formula  symmetry  case  functional  result  measured
ZnAlPO  Pca21  -  r²SCAN+rVV10  volume 16.0 Å³ per atom  -
tetragonal BaPbCr2O5  #129  -  r²SCAN+U  energy of formation -2.13 eV per atom  -
rhombohedral CuBe4N3  #166  -  r2SCAN  density 3.82 g/cm³; energy above competing phases 101 meV/atom; cohesive energy 5.10 eV/atom  -
rhombohedral LiBa4LaIr2O12  #166  -  r2SCAN  energy of formation -2.33 eV per atom  -
monoclinic Co3Bi  #14  -  r²SCAN+rVV10  energy of formation 0.04 eV per atom  -
ScTi3Mo2Al2  P-4m2  -  PBEsol  shear modulus 50.5 GPa; Young's modulus 136 GPa  -
hexagonal NiSnTe3  #194  -  r²SCAN+rVV10  energy of formation -0.11 eV per atom  -
tetragonal InSe  #140  -  r²SCAN+rVV10  net moment 0.00 μB per atom  -
braunite Mn7SiO12  -  -  r²SCAN+U  density 4.77 g/cm³; energy above competing phases -27 meV/atom  density = 4.8 g/cm³ (braunite)
trigonal La2Pd12Si7  #147  (0001)-oriented surface  r2SCAN  work function 4.00 eV  -
tetragonal YMo2N3  #123  -  r2SCAN  density 7.30 g/cm³; energy above competing phases 56 meV/atom; cohesive energy 5.96 eV/atom; states at Fermi level 0.32 per eV per atom  -
CrGe2  Pnma  -  r2SCAN  volume 15.5 Å³ per atom  -
monoclinic GaTi3O6  #6  -  r²SCAN+U  volume 11.5 Å³ per atom  -
orthorhombic Rh5Ge3  #55  -  r2SCAN  shear modulus 61 GPa; Young's modulus 165 GPa  -
cubic NiN  #216  -  r2SCAN  largest atomic moment 0.42 μB; magnetisation 0.00 T; size of the spin polarisation at Fermi level 0.00 %; lead of parallel spins over the best other order -4.4 meV per magnetic atom  -
CaPbSnGeTe4  Pmmm  -  r²SCAN+rVV10  shear modulus 29 GPa; Young's modulus 72 GPa  -